{"formula": "NSOF5", "sg": "Pm", "xc": "r²SCAN+D4", "calculated density [g/cm^3]": 2.33}
{"formula": "CuSrSF", "sg": "P4/nmm", "xc": "r2SCAN", "E_f [eV per atom]": -2.3}
{"formula": "CdHgPbO4", "sg": "Pmc21", "xc": "r2SCAN", "mean atomic volume [Å^3/atom]": 14}
{"formula": "Au3Fe4NaO12", "sg": "Cc", "xc": "r2SCAN", "E_f [eV per atom]": -1.0}
{"formula": "SnTiLu", "sg": "I4/mmm", "case": "no spin", "xc": "r2SCAN", "E_f [eV per atom]": -0.5}
{"formula": "PdHgF6", "sg": "R-3m", "xc": "LDA", "mean atomic volume [Å^3/atom]": 12}
{"formula": "CsCaSbSe4", "sg": "P21", "xc": "r2SCAN", "calculated E_g^dir [eV]": 1.75}
{"formula": "lithium hexafluorogermanate (Li2GeF6)", "sg": "P-31m", "xc": "r2SCAN", "B_0 [GPa]": 69}